Calculated properties

LiAlCrVO7 (P1) / r2SCAN+U (remark: the magnetic order is undecided) / maximum local magnetic moment: 0.83 Bohr magnetons / volume magnetization μ0M: 0.10 T / energetic preference for ferromagnetism over the lowest-lying alternative ordering: 0.5 meV per magnetic atom